Simulation summary

formula, space group, functional, result
Ca2TiVO6, #14, r²SCAN+U, magnetic moment at the Ti site 0.03 μB; magnetic moment at the V site 0.78 μB
HfNi7, #225, DFT-r2SCAN, magnetic moment at the Hf site -0.06 μB
Fr2LiCmBr6, #225, r²SCAN+rVV10, local magnetic moment on Cm 6.73 μB
Sr2Ca6PtAg, #225, DFT-r2SCAN, magnetic moment at the Sr site 0.09 μB; magnetic moment at the Pt site 0.07 μB
Mn2TeSe2, #71, DFT-r2SCAN, magnetic moment at the Mn site 4.01 μB; magnetic moment at the Te site -0.19 μB; magnetic moment at the Se site -0.11 μB
MnGeSe3, #148, r²SCAN+rVV10, magnetic moment at the Mn site 4.03 μB; magnetic moment at the Se site -0.07 μB
V2MoMn3B4, #38, DFT-r2SCAN, magnetic moment at the V site -0.46 μB
VP2O7, #4, r²SCAN+U, magnetic moment at the V site 0.82 μB
CaTiW(PO4)3, #9, r²SCAN+U, magnetic moment at the Ti site -0.70 μB; magnetic moment at the W site 0.93 μB
CdIrTeO6, P-31c, DFT-r2SCAN, magnetic moment at the Ir site 0.45 μB
Ba4Fe2PtO10, #64, r²SCAN+U, magnetic moment at the Fe site 3.37 μB; magnetic moment at the Pt site -0.03 μB
CoRhNbO6, #102, r²SCAN+U, magnetic moment at the Co site 0.05 μB; magnetic moment at the Rh site 0.43 μB
Rb4VS4, P42/nmc, r²SCAN+rVV10, magnetic moment at the V site 0.88 μB
RhPt2Au, P4/mmm, DFT-r2SCAN, magnetic moment at the Rh site 1.21 μB; magnetic moment at the Pt site 0.38 μB
MgNiRh4Al2, #123, DFT-r2SCAN, magnetic moment at the Ni site 1.19 μB; magnetic moment at the Rh site 0.33 μB
Sr2NiAsO6, #225, r²SCAN+U, magnetic moment at the Ni site 1.76 μB; magnetic moment at the O site 0.18 μB